* rhombohedral Y4LaN5 (R-3m): PET-MAD-S 1.6 (machine-learned potential) polycrystalline shear modulus in the Voigt-Reuss-Hill approximation 108.4 GPa, Young's modulus (Voigt–Reuss–Hill average) 260.2 GPa, elastic stiffness constant C11 288.5 GPa, elastic stiffness constant C12 73.60 GPa, elastic stiffness constant C13 72.46 GPa, elastic stiffness constant C33 289.3 GPa
* AgSbO3 (Fd-3m): r²SCAN polycrystalline shear modulus in the Voigt-Reuss-Hill approximation 74.49 GPa, Young's modulus (Voigt–Reuss–Hill average) 191.5 GPa, elastic stiffness constant C11 233.2 GPa, elastic stiffness constant C12 106.7 GPa, elastic stiffness constant C44 83.10 GPa
* CsTlTiCl6 (P3m1): GGA-PBEsol polycrystalline shear modulus in the Voigt-Reuss-Hill approximation 5.43 GPa, Young's modulus (Voigt–Reuss–Hill average) 13.88 GPa, elastic stiffness constant C11 29.24 GPa, elastic stiffness constant C12 11.88 GPa, elastic stiffness constant C13 3.13 GPa
* Sr2ScNbO6 (Amm2): MACE-MPA-0 (machine-learned potential) polycrystalline shear modulus in the Voigt-Reuss-Hill approximation 58.82 GPa, Young's modulus (Voigt–Reuss–Hill average) 152.2 GPa, Poisson's ratio (Hill) 0.294, polycrystalline longitudinal elastic wave velocity v_l 6.432 km s⁻¹, shear sound speed (polycrystalline) 3.476 km s⁻¹, θ_D from the mean sound velocity 479.7 K
* trigonal Ga3InS4 (P3m1): PET-MAD-S 1.6+D3(BJ) (machine-learned potential) polycrystalline shear modulus in the Voigt-Reuss-Hill approximation 21.37 GPa, Young's modulus (Voigt–Reuss–Hill average) 53.89 GPa, elastic stiffness constant C11 107.8 GPa, elastic stiffness constant C12 35.42 GPa, elastic stiffness constant C13 12.79 GPa, elastic stiffness constant C33 43.25 GPa
* WMoS4 (P-6m2): PBE+D3(BJ) polycrystalline shear modulus in the Voigt-Reuss-Hill approximation 47.67 GPa, Young's modulus (Voigt–Reuss–Hill average) 114.7 GPa, elastic stiffness constant C11 243.0 GPa, elastic stiffness constant C12 54.40 GPa, elastic stiffness constant C13 10.90 GPa
* zinc-blende GaAs (F-43m): GGA-PBEsol polycrystalline shear modulus in the Voigt-Reuss-Hill approximation 43.19 GPa, Young's modulus (Voigt–Reuss–Hill average) 107.2 GPa, elastic stiffness constant C11 109.3 GPa, elastic stiffness constant C12 49.10 GPa, elastic stiffness constant C44 55.00 GPa [expt.: shear modulus 46.6 GPa, Young's modulus 116 GPa, C11 118.8 GPa (single crystal, 293 K, ultrasonic), C12 53.8 GPa (cubic, single crystal), C44 59.4 GPa (zinc blende)]
* FePt2Ni2 (Imm2): EAM (force field) polycrystalline shear modulus in the Voigt-Reuss-Hill approximation 47.79 GPa, Young's modulus (Voigt–Reuss–Hill average) 132.2 GPa, Poisson's ratio (Hill) 0.383, polycrystalline longitudinal elastic wave velocity v_l 4.081 km s⁻¹, shear sound speed (polycrystalline) 1.778 km s⁻¹, θ_D from the mean sound velocity 258.4 K
* IrCoNi2Si4 (Pm): SevenNet-0 (machine-learned potential) polycrystalline shear modulus in the Voigt-Reuss-Hill approximation 49.92 GPa, Young's modulus (Voigt–Reuss–Hill average) 136.8 GPa
* h-BN (P63/mmc), relaxed from P63/mmc: rev-vdW-DF2 polycrystalline shear modulus in the Voigt-Reuss-Hill approximation 92.92 GPa, Young's modulus (Voigt–Reuss–Hill average) 227.8 GPa, energy relative to the Fmm2 phase 0.020 meV/atom [expt.: Young's modulus 84 GPa (hexagonal, ceramic, hot-pressed, parallel direction); BN (cubic, F-43m): shear modulus 405 GPa (polycrystal, 298 K, binderless sintered, grain size 2-12 um)]
* monoclinic Ga2In2AsPSb2 (Pm): PET-OMat-S+D3(BJ) (machine-learned potential) polycrystalline shear modulus in the Voigt-Reuss-Hill approximation 25.16 GPa, Young's modulus (Voigt–Reuss–Hill average) 65.07 GPa, Poisson's ratio (Hill) 0.293, empirical Vickers hardness estimate 3.799 GPa, polycrystalline longitudinal elastic wave velocity v_l 4.015 km s⁻¹, shear sound speed (polycrystalline) 2.172 km s⁻¹
* Li8TiO6 (P63cm): rigid-ion Morse (force field) polycrystalline shear modulus in the Voigt-Reuss-Hill approximation 37.62 GPa, Young's modulus (Voigt–Reuss–Hill average) 100.6 GPa, elastic stiffness constant C11 145.0 GPa, elastic stiffness constant C12 82.94 GPa, elastic stiffness constant C13 75.35 GPa, elastic stiffness constant C33 173.2 GPa